| crystal | case | method | remark | initial-state zinc 1s core-electron binding energy minus its mean value in the film without defects [eV] | initial-state chemical shift of the Zn 1s XPS binding energy from the same atom's defect-free value [eV] |
|---|---|---|---|---|---|
| a-InGaZnO4 model prepared by cooling at 270 K/ps | Zn atom (bonded to 5 O; 2.54 Å from the defect) at interstitial H (charge -1; as a hydroxyl; nearest metals Ga at 2.3 Å, Ga at 2.3 Å, Zn at 2.4 Å, Zn at 2.5 Å and In at 3.2 Å) | r²SCAN | not checked against measurements; a learned potential made the glass; metals trap two of the electrons, and in HSE06 such forms are almost never as stable as charge +1; includes a lasting rearrangement of the glass; without the cell's charged background, about 0.2 eV higher per unit of positive charge; with the core hole its sign may differ | 0.18 | 0.56 |